| Compound | Space group | System | Theory | Result |
|---|---|---|---|---|
| ordered HgSe₀.₅S₀.₅ | #115 | - | Stillinger-Weber (force field) | maximum zone-centre vibrational frequency of the computational cell 338.2 cm-1; mixing energy relative to HgS and HgSe in the F4̄3m structure 3.658 meV per atom |
| SnGeSi4O12 | C222 | - | SevenNet-0 (machine-learned potential) | maximum zone-centre vibrational frequency of the computational cell 1186 cm-1 |
| KAgAlF5 | Pmmm | - | DFT (PBE) | maximum zone-centre vibrational frequency of the computational cell 614.1 cm-1 |
| PbSnGe₂Se₄ | #123 | - | DFT (PBEsol) | maximum zone-centre vibrational frequency of the computational cell 146.0 cm-1; GH 37.18 GPa; E_VRH 92.06 GPa; Poisson's ratio from the Hill-averaged bulk and shear moduli 0.238; longitudinal sound speed in the polycrystalline material 4.046 km s⁻¹; shear sound speed (polycrystalline) 2.373 km s⁻¹ |
| ordered Hg₀.₇₅Zn₀.₂₅S | #38 | - | Stillinger-Weber (force field) | maximum zone-centre vibrational frequency of the computational cell 416.3 cm-1 |
| geikielite (MgTiO3) | R-3 | - | DFT (PBEsol) | maximum zone-centre vibrational frequency of the computational cell 702.4 cm-1 |
| SrCaPb2Ti4O12 | I4/mmm | - | SevenNet-l3i5 (machine-learned potential) | maximum zone-centre vibrational frequency of the computational cell 803.8 cm-1 |
| Mg₂TlCsCl₆ | #187 | - | PET-OMAD-S (machine-learned potential) | maximum zone-centre vibrational frequency of the computational cell 383.7 cm-1 |
| ordered In₀.₂₅Al₀.₂₅Ga₀.₅As | #111 | - | DFT (PBE) | maximum zone-centre vibrational frequency of the computational cell 334.3 cm-1; mixing energy relative to InGa₃As₄ and InAl₃As₄ in the P4̄3m structure 2.409 meV per atom |
| ordered PbI₁.₇₅Br₀.₂₅ | - | 2D slab | DFT-LDA | maximum zone-centre vibrational frequency of the computational cell 131.5 cm-1 |
| SnZrN₂Cl₂ | #25 | - | PET-MAD-S 1.6+D3(BJ) (machine-learned potential) | maximum zone-centre vibrational frequency of the computational cell 750.8 cm-1 |
| MoZrTeO₈ | #156 | - | PBE+D3(BJ) | maximum zone-centre vibrational frequency of the computational cell 977.5 cm-1 |
| V₂AgLiCs₄O₈ | #8 | - | PET-OMAD-S+D3(BJ) (machine-learned potential) | maximum zone-centre vibrational frequency of the computational cell 851.6 cm-1; mixing energy relative to Cs₂LiVO₄ and Cs₂AgVO₄ in the Cmc21 structure 4.117 meV per atom |
| GeHfSn2O8 | P-4m2 | - | MACE-MPA-0 (machine-learned potential) | maximum zone-centre vibrational frequency of the computational cell 905.8 cm-1 |
| In₂AgCd₅ | #139 | - | SevenNet-0 (machine-learned potential) | maximum zone-centre vibrational frequency of the computational cell 100.9 cm-1 |
| AlGa3P2As2 | R3m | - | PET-OMat-S (machine-learned potential) | maximum zone-centre vibrational frequency of the computational cell 423.4 cm-1 |
| SiGe₄C₃ | #215 | - | PET-OMat-S (machine-learned potential) | maximum zone-centre vibrational frequency of the computational cell 613.0 cm-1; mixing energy relative to Si₅C₃ and Ge₅C₃ in the P4̄3m structure 50.59 meV per atom |
| ordered GeSe₀.₇₅S₀.₂₅ | - | 2D slab | DFT (PBE) | maximum zone-centre vibrational frequency of the computational cell 292.4 cm-1; enthalpy of mixing from the two-dimensional end members GeSe and GeS of the same structure type 3.514 meV per atom |
| mercuric telluride | #216 | - | DFT-LDA | maximum zone-centre vibrational frequency of the computational cell 152.2 cm-1 |
| titanium orthosilicate | #65 | - | DFT (PBEsol) | maximum zone-centre vibrational frequency of the computational cell 849.0 cm-1 |
| ZnMg₃S₃O | #38 | - | DFT (PBEsol) | maximum zone-centre vibrational frequency of the computational cell 527.8 cm-1 |
| AuLi₂F₅ | #63 | - | PET-MAD-S 1.6 (machine-learned potential) | maximum zone-centre vibrational frequency of the computational cell 647.0 cm-1 |
| LuLa₃N₄ | #221 | - | DFT-LDA | maximum zone-centre vibrational frequency of the computational cell 290.8 cm-1 |
| Cs3TlSn2Cl12 | P-4m2 | - | DFT (PBEsol) | maximum zone-centre vibrational frequency of the computational cell 302.3 cm-1; mixing energy relative to Tl₂SnCl₆ and Cs₂SnCl₆ in the Fm3̄m structure 3.215 meV per atom |
| SnTiGeSiO₈ | #1 | - | r2SCAN meta-GGA | maximum zone-centre vibrational frequency of the computational cell 1081 cm-1 |
| AlSb | F-43m | - | DFT (PBE) | maximum zone-centre vibrational frequency of the computational cell 311.6 cm-1 |
| B1 lithium chloride | - | - | PET-MAD-S 1.6+D3(BJ) (machine-learned potential) | maximum zone-centre vibrational frequency of the computational cell 247.6 cm-1 |
| ordered Al₀.₅In₀.₅N | #123 | - | PBE+D3 | maximum zone-centre vibrational frequency of the computational cell 636.8 cm-1 |
| CoNaK₂F₆ | #216 | - | SevenNet-0 (machine-learned potential) | maximum zone-centre vibrational frequency of the computational cell 450.3 cm-1 |
| Al4Sb3P | P-43m | - | DFT (PBEsol) | maximum zone-centre vibrational frequency of the computational cell 363.9 cm-1 |
| magnesium indium sulfide | #227 | - | r2SCAN meta-GGA | maximum zone-centre vibrational frequency of the computational cell 353.9 cm-1 |
| TaGaCaSrO₆ | #82 | - | DFT (PBEsol) | maximum zone-centre vibrational frequency of the computational cell 835.3 cm-1 |